Calculated properties

1. Ga4AlInN6 in Cmmm, -1.6% uniaxial strain along [001]: HISS calculated E_gap 2.10 eV